## Zn3CdO4 [R3m, #160], -2.4% biaxial strain in the (11-20) plane
SevenNet-l3i5 (machine-learned potential) results
V/N: 13.2 Å³ per atom